With MS-PBEl, we obtain for a (001) slab of LaPtAl (Pnma) (film 11.7 angstroms in thickness) (remark: doubtful: it includes the strain energy of another functional's geometry) a surface energy σ of 1.3 J m⁻². Calculations on CoSbO4 (C2/c) with r2SCAN (remark: doubtful) yield an effective mass of electrons of 1.17 m_0. With PBEsol, we obtain for a (100) slab of SrPt2ZnGe (I-4m2) (film 8.7 angstroms in thickness) (remark: doubtful) an electronic density of states near the Fermi level (within about 0.2 eV) of 0.443 states/eV per atom. With v2-sregTM, we obtain for a (110) slab of Zr2PdGa (P4/mmm) (film 4.3 angstroms in thickness) an electronic density of states near the Fermi level (within about 0.2 eV) of 1.515 states/eV per atom. Calculations on MgVO3 (Cmcm) with r2SCAN yield a net spin moment of 0.2 μB/atom. Calculations on an Y_In center in fluorite-type AuIn2 (1-in-16 replacement) with WC yield an electronic density of states near the Fermi level (within about 0.4 eV) of 0.364 states/eV per atom. With r2SCAN+D3(BJ), we obtain for a neutral V_Te center (site 2 of 2) in ordered GaTe0.5Se0.5 (P-1) (vs. pure elements, 32 atoms/cell) (remark: doubtful: it includes the strain energy of another functional's geometry) an E_form of 3.1 eV. With PBEsol, we obtain for IrRhCoAl3 (P4mm) a formation energy of -0.9 eV per atom.